{"formula": "BiSbAsPO10", "sg": "P1, #1", "xc": "DFT (PBE)", "remark": "doubtful", "conduction-band effective mass [m_e]": 0.85}
{"formula": "Li2SeO4", "sg": "Cmcm", "xc": "PBE+D3(BJ)", "conduction-band effective mass [m_e]": 0.75}
{"formula": "AlSc2YN4", "sg": "P2/m, #10", "xc": "mBJ", "conduction-band effective mass [m_e]": 0.36}
{"formula": "GaIn3Cd2S8", "sg": "C2, #5", "xc": "DFT-LDA", "conduction-band effective mass [m_e]": 0.18}